MoYLu3La2Sb2 (11-20) surface (P-6m2, hexagonal) | r2SCAN | surface energy σ 0.90 J/m2
Mo2RuB2 (P4/mbm), (110) surface | r2SCAN | surface energy σ 3.05 J/m2
Ga3In2Hg4RbSe6S6 (1 0 0) surface (P1, triclinic) | r2SCAN | surface energy σ 0.36 J/m2
Heusler MnPd2Sb (1 1 0) surface | r2SCAN | surface energy σ 0.89 J/m2
Al2In2PtPd7 (1 1 3) surface (Pmm2, orthorhombic) | r2SCAN+rVV10 | surface energy σ 1.65 J/m2
SrZn4 (I4/mmm), (112) surface | r2SCAN | surface energy σ 0.79 J/m2
Zn3Ir2Nb2Mg (2 1 1) surface (I-42d, tetragonal) | r2SCAN (remark: may be polar) | surface energy σ 2.05 J/m2
Zn2Ni3Si (1 1 0) surface (P4/mmm, tetragonal), nonmagnetic calculation | r2SCAN | surface energy σ 1.58 J/m2
Tm2BaO4 (1 0 0) surface (Pnma, orthorhombic) | r2SCAN | surface energy σ 1.01 J/m2
Ni7PdSi8 (P-1), (01-1) surface, no spin | r2SCAN | surface energy σ 1.79 J/m2
Zr11C10O2 (0001) surface (P-3m1, trigonal) | PBEsol | surface energy σ 0.22 J/m2
ScZrCo2Si2 (P21/m), (10-1) surface | r2SCAN | surface energy σ 1.77 J/m2
BeZnTe2 (1 2 0) surface (Pmc2_1, orthorhombic) | r2SCAN | surface energy σ 0.32 J/m2
PrNiRhAs2 (P4/nmm), (111) surface | r2SCAN | surface energy σ 1.11 J/m2
Pt8Pd4NiSc (-1 1 2) surface (P-1, triclinic) | r2SCAN | surface energy σ 1.66 J/m2
CdPbBr4 (0 1 1) surface (P2/c, monoclinic) | r2SCAN+rVV10 | surface energy σ 0.26 J/m2